r²SCAN gives intermetallic Ta$_2$V$_2$CrMn in P4mm, no. 99 a volume per atom of 14.0 Å³/atom.